As measured, Nb3Br8 (R-3m) has a = 7.08, c = 38.975 Å (β). When beta-triniobium octabromide is calculated with DFT-HSE06, the lattice constant a is 7.101 Å and the lattice constant c is 43.709 Å.
In experiments on Ni3P (I-4), a = 8.954, c = 4.386 Å (tI32). We ran r2SCAN+D3 on Ni3P [I-4] and found that its lattice constant a is 8.818 Å and its lattice constant c is 4.306 Å.